Computed values

At the DFT-PBEsol level, AlBi2GaO6 (R3) (remark: doubtful: the cell and its end members may not have kept one structure) shows an alloy formation enthalpy from the R3 parent compounds Bi$_{3}$AlO$_{6}$ and Ga$_{3}$AlO$_{6}$ of -65.73 meV per atom.